DFT results

DFT-r2SCAN predicts that Zn4NiY5 (space group No. 123) has a σ_abs/V for a small spherical nanoparticle in water at λ = 400–700 nm of 17 μm²/μm³ and a σ_abs/V for a small spherical nanoparticle in water at λ = 700–1350 nm of 8.3 μm²/μm³.